DFT results

| compound | space group | case | theory | remark | result |
|---|---|---|---|---|---|
| Cu$_{11}$Al(10$\bar{1}$0) surface | P$\bar{6}$2m | 11.4 Å thick | DFT-r2SCAN | doubtful | DOS within ~0.2 eV of E$_{F}$ 0.347 states/eV per atom |
| BaAuSn$_{3}$(100) surface | I4mm | 5.0 Å thick | HSE12+SOC | - | DOS within ~0.2 eV of E$_{F}$ 0.525 states/eV per atom |
| V$_{2}$GaC(11$\bar{2}$0) surface | R$\bar{3}$m | 7.3 Å thick | DFT-PBEsol | - | DOS within ~0.2 eV of E$_{F}$ 0.772 states/eV per atom |
| TaCo$_{5}$(100) surface | Cmmm | 5.3 Å thick | DFT (LDA) | - | DOS within ~0.2 eV of E$_{F}$ 1.679 states/eV per atom; spin polarisation near the Fermi level -63.52 %; max. atomic spin moment m$_{s}$ 1.648 μB |
| V$_{4}$GeSiN$_{2}$(11$\bar{2}$0) surface | P$\bar{6}$m2 | 4.4 Å thick | r²SCAN+D3(BJ)-ATM+SOC | - | DOS within ~0.2 eV of E$_{F}$ 0.681 states/eV per atom |
| Rh$_{5}$Ge$_{2}$Si(100) surface | Pbam | 8.1 Å thick | DFT-r2SCAN | - | DOS within ~0.2 eV of E$_{F}$ 0.755 states/eV per atom |
| Y$_{2}$Pt$_{6}$P(0001) surface | R$\bar{3}$m | 11.3 Å thick | DFT-r2SCAN | - | DOS within ~0.2 eV of E$_{F}$ 0.222 states/eV per atom |
| scheelite-type KRuO$_{4}$(001) surface | - | 12.6 Å thick | DFT-PBEsol | - | DOS within ~0.2 eV of E$_{F}$ 0.749 states/eV per atom; spin polarisation near the Fermi level 83.78 %; max. atomic spin moment m$_{s}$ 0.421 μB |
| Sc$_{5}$CuZn$_{4}$(110) surface | P4/mmm | 9.3 Å thick | DFT-r2SCAN | - | DOS within ~0.2 eV of E$_{F}$ 0.993 states/eV per atom |
| CaLaRh$_{4}$In$_{2}$ | P$\bar{6}$m2 | - | BEEF-vdW | - | DOS within ~0.2 eV of E$_{F}$ 0.555 states/eV per atom |
| FeSb$_{2}$O$_{6}$ | - | (100) film, ca. 9 Å thick, outermost oxygen exchanged for selenium | DFT-PBEsol | - | DOS within ~0.2 eV of E$_{F}$ 0.223 states/eV per atom; spin polarisation near the Fermi level -62.07 %; max. atomic spin moment m$_{s}$ 3.621 μB |
| Nb$_{2}$Sn$_{3}$(001) surface | Cmce | 10.6 Å thick | HISS | - | DOS within ~0.2 eV of E$_{F}$ 0.425 states/eV per atom |
| CoTi$_{2}$Si$_{2}$(100) surface | P4/mbm | 11.8 Å thick | DFT (LDA) | - | DOS within ~0.2 eV of E$_{F}$ 0.539 states/eV per atom |
| BaRh2GaAs | I4mm | (100) surface, 4.2 Å film | DFT (LDA) | - | DOS within ~0.2 eV of E$_{F}$ 0.655 states/eV per atom |
| IrRhZnGa(110) surface | F$\bar{4}$3m | 4.2 Å thick | DFT-r2SCAN | - | DOS within ~0.2 eV of E$_{F}$ 0.815 states/eV per atom |
| Rh$_{2}$Ga$_{2}$Ge(10$\bar{1}$0) surface | P$\bar{3}$m1 | 14.3 Å thick | N12 | - | DOS within ~0.2 eV of E$_{F}$ 0.547 states/eV per atom |
| PdGa$_{3}$(100) surface | Cmcm | 5.1 Å thick | DFT-PBEsol | doubtful | DOS within ~0.2 eV of E$_{F}$ 0.417 states/eV per atom |
| Y$_{3}$Ni$_{2}$Si$_{2}$(010) surface | Immm | 6.1 Å thick | DFT-HSE06 | - | DOS within ~0.2 eV of E$_{F}$ 0.728 states/eV per atom |
| Ti$_{5}$Pd(100) surface | Cmmm | 8.7 Å thick | vdW-DF-cx | - | DOS within ~0.2 eV of E$_{F}$ 1.582 states/eV per atom |
| MoPt4 | I4/m | - | GAM | - | DOS within ~0.2 eV of E$_{F}$ 0.917 states/eV per atom |
| TaCo2Ni | - | (100) film, about 9 Å thick, with Ru for the outermost Co | HISS | - | DOS within ~0.2 eV of E$_{F}$ 0.329 states/eV per atom; spin polarisation near the Fermi level -6.92 %; max. atomic spin moment m$_{s}$ 1.852 μB |
| Hf$_{2}$PdH$_{2}$(101) surface | I4/mmm | 9.2 Å thick | r²SCAN+SOC | - | DOS within ~0.2 eV of E$_{F}$ 0.596 states/eV per atom |
| BaNiCu$_{2}$(11$\bar{2}$0) surface | R3m | 10.4 Å thick | MS0 | - | DOS within ~0.2 eV of E$_{F}$ 0.533 states/eV per atom |
| Ag$_{4}$Si(110) surface | P$\bar{4}$2$_{1}$c | 7.7 Å thick | HSEsol | doubtful | DOS within ~0.2 eV of E$_{F}$ 0.196 states/eV per atom |